Formula; Space group; Case; Functional; Lowest optical phonon at the zone centre (negative if imaginary) [cm⁻¹]
rock-salt InTe; -; -3% uniaxial strain along [111], other dimensions held; r²SCAN; 89.92
Ta2NbMoS8; Pmm2, #25; -; HSE06+D3(BJ); 28.05